{"formula": "Cu4MnSe4", "sg": "I-42m", "xc": "DFT (r2SCAN)", "E_f [eV/atom]": -0.3}
{"formula": "tetragonal BaGaSr2", "sg": "P4mm, No. 99", "xc": "OFR2", "D(E) averaged from about 0.2 eV below to about 0.2 eV above EF [states/eV per atom]": 0.835, "average vF [10⁵ m/s]": 3.001}
{"formula": "orthorhombic AgAuLi2S4Zr", "sg": "I222, No. 23", "xc": "TM", "V/N [A^3/atom]": 21}
{"formula": "orthorhombic CdSTe2Zn2", "sg": "Imm2, No. 44", "xc": "hybrid DFT (HSE06)", "calculated VBM–CBM gap [eV]": 1.6}
{"formula": "Cu2HgSnSe2Te2", "sg": "Fmm2", "case": "-0.5% uniaxial strain along [010]", "xc": "optB88-vdW", "D(E) averaged from about 0.2 eV below to about 0.2 eV above EF [states/eV per atom]": 0.133, "total energy per atom referenced to zero strain [meV atom⁻¹]": 0.077, "uniaxial stress σ (positive in tension) [GPa]": -0.217}
{"formula": "Ir2In2B", "sg": "Immm", "xc": "HSE12", "remark": "without LO-TO splitting", "highest Γ-point phonon frequency [cm-1]": 625}
{"formula": "PbB2ZrS3O3", "sg": "P1", "xc": "DFT (r2SCAN)", "remark": "without LO-TO splitting", "highest Γ-point phonon frequency [cm-1]": 1268}
{"formula": "tetragonal ordered Mg0.8Zn0.2S0.8Te0.2", "sg": "I-4, No. 82", "xc": "hybrid DFT (HSE06)", "calculated VBM–CBM gap [eV]": 3.7}